Simulation summary

| formula | space group | system | theory | remark | result |
|---|---|---|---|---|---|
| Ag3AuGa | Pnma, No. 62 | compare: mixture | RPBE | - | GGA-RPBE atomic volume 18.40 Å3/atom; RPBE formation energy -0.051 eV/atom |
| Mg2PtSi2 | C2/m | - | DFT (r2SCAN) | - | enthalpy of formation -0.53 eV/atom |
| Pd2Bi | I4/mmm, No. 139 | - | DFT-PBEsol | - | average vacancy-set energy 0.93 eV |
| NiSi2 | Fm-3m | (111) surface | DFT (r2SCAN) | on (111), O next to Si, H to Ni | dissociation barrier of adsorbed H2O (r2SCAN) 0.44 eV; activation barrier E_a for dissociative adsorption of H2O(g) calculated with the r2SCAN functional 0.19 eV; r2SCAN transition-state energy for H2O dissociation 0.187 eV |
| Be35NbO36 | P1, No. 1 | - | DFT (r2SCAN) | - | magnetization M 0.00 μB/atom |
| CuPtSbS2 | Cmc21, No. 36 | (0 1 0) face | r2SCAN+rVV10 | - | E_surf 0.65 J/m^2 |
| TlTaSe3 | Pnma | - | the study of doping limits (r2SCAN, against HSE06's band edges) | - | n-type doping limit below the CBM -0.09 eV |
| CrRe2O8 | P-3m1, No. 164 | - | DFT (r2SCAN) | - | V/N 15.3 Å3/atom |